{"formula": "SnSe2", "sg": "R-3m", "case": "2D form, 5L", "xc": "r2SCAN+D3(BJ)", "energy of cleavage [J/m²]": 0.3}
{"formula": "PbClI", "sg": "P3m1", "case": "2D form, 3L", "xc": "r2SCAN+rVV10", "energy of cleavage [J/m²]": 0.2}
{"formula": "Hf2SnSe6", "sg": "P-31m", "case": "2D form, 1L", "xc": "r2SCAN+D3(BJ)", "energy of cleavage [J/m²]": 0.3}
{"formula": "TiTe5", "sg": "Cmcm", "case": "2D form, 1L", "xc": "rVV10", "energy of cleavage [J/m²]": 0.3}
{"formula": "ZrMo2Se4Te2", "sg": "Cm", "case": "sheet, 1 layer", "xc": "r2SCAN+D3(BJ)", "energy of cleavage [J/m²]": 0.4}
{"formula": "CuZnBi", "sg": "Cmcm", "case": "2D form, 1L", "xc": "rVV10", "remark": "doubtful: the k-mesh, or the interpolation on it, may be too coarse", "energy of cleavage [J/m²]": 0.5}
{"formula": "TiBi", "sg": "P4/nmm", "case": "sheet, 3 layers", "xc": "rev-vdW-DF2", "energy of cleavage [J/m²]": 0.4}
{"formula": "GaGeSe", "sg": "R-3m", "case": "2D form, 2L", "xc": "PET-OMat-S+D3(BJ) (machine-learned potential)", "energy of cleavage [J/m²]": 0.3}
{"formula": "InGa5Te3Se3", "sg": "Cm", "case": "2D form, 2L", "xc": "rVV10", "energy of cleavage [J/m²]": 0.4}
{"formula": "ZrSnSe4", "sg": "P2/c", "case": "2D form, 2L", "xc": "vdW-DF2", "energy of cleavage [J/m²]": 0.3}
{"formula": "Cr2Se2ClI", "sg": "Pmm2", "case": "2D form, 2L", "xc": "r2SCAN+rVV10", "energy of cleavage [J/m²]": 0.3}
{"formula": "Mg2BrI3", "sg": "Pm", "case": "2D form, 1L", "xc": "r2SCAN+rVV10", "energy of cleavage [J/m²]": 0.2}